First-principles data

Compound	Space group	Case	Functional	Remark	Result
Sc$_{3}$Sb$_{2}$Te	Immm	-	r2SCAN	-	energy below which phonons contribute half of the electrical resistivity at 77 K 20 meV
B2 PdCu	Pm-3m	at 600 K	r2SCAN	-	third-order anharmonic force in classically sampled thermal configurations as a percent of the harmonic force 28; four-phonon percentage of the total scattering rate of heat-carrying phonons 17; percentage contribution of tunneling to thermal conductivity 6
Mg$_{2}$Si$_{5}$N$_{8}$	Cc	at 600 K	r2SCAN	-	grain-interior phonon thermal conductivity parallel to a at 100 nm grain size 3.7 W/mK; b-axis lattice thermal conductivity of a single 100 nm grain 3.2 W/mK; lattice thermal conductivity κ$_{L}$ of an individual 100 nm crystallite along the c axis 4.1 W/mK
dimagnesium diborate	P-1	valence-band holes	HSE06 + SOC	-	S at carrier concentration 1e+18 cm⁻³ and T = 900 K 819 μV/K; S at carrier concentration 1e+19 cm⁻³ and T = 900 K 620 μV/K; S at carrier concentration 1e+20 cm⁻³ and T = 900 K 422 μV/K; S at carrier concentration 1e+21 cm⁻³ and T = 900 K 222 μV/K
farringtonite tribasic magnesium phosphate	-	-	r2SCAN	-	constant-volume specific heat (Cv, 298 K) 0.793 J g⁻¹ K⁻¹
Ag$_{3}$HfF$_{7}$	Cm	electron transport	HSE06 + SOC	-	S at carrier concentration 1e+18 cm⁻³ and T = 900 K -584 μV/K; S at carrier concentration 1e+19 cm⁻³ and T = 900 K -387 μV/K; S at carrier concentration 1e+20 cm⁻³ and T = 900 K -198 μV/K; S at carrier concentration 1e+21 cm⁻³ and T = 900 K -61 μV/K
Cu2NiO4	I41/a	-	r2SCAN+U	-	E_above_hull 76 meV per atom; density 6.16 g/cc
lanthanum ammonium sulfate	P2$_{1}$/m	electron transport	r2SCAN + SOC	The electrons are so heavy that they may hop rather than move in bands, which the calculation assumes	maximum S²σ/τ at room temperature 0.61 ×10¹⁰ W/(m K² s); maximum S²σ/τ at 600 K 0.39 ×10¹⁰ W/(m K² s); maximum S²σ/τ at 900 K 0.31 ×10¹⁰ W/(m K² s)